Simulation summary

formula, space group, case, method, computed largest energy gap near the Fermi level [eV], computed electronic gap between occupied and empty levels [eV]
Ti3GeO8, "P2, no. 3", "phosphorus on the oxygen site (site 4 of 4), 1 in 32", DFT-r2SCAN, 1.183, 0.000
H4CdCN2OCl2, "P-1, no. 2", "bromine on the chlorine site (2-fold site), 1 in 8", N12, 3.784, 3.784